DFT-PBE gives a (112̄0) slab of rosiaite-type lead metaantimonate (8.1 Å thick film) an ionization potential of 7.2 eV.
DFT-PBEsol predicts that a (110) slab of zincblende SiGe (5.9 Å thick hydrogen-passivated film) has an ionization potential of 4.7 eV.
DFT-PBEsol predicts that a (112̄0) slab of lithium gallium sulfide (P3m1) (11.4 Å thick film) has an ionization potential of 5.9 eV.
rev-vdW-DF2 gives a two-dimensional crystal of rhombohedral boron nitride (2 ML) (remark: doubtful) an ionization potential of 6.0 eV.